When the HgC4N2H4Br2(100) surface in #12 (6.0 Å thick film) is calculated with r2SCAN, the CBM depth below vacuum is 3.91 eV.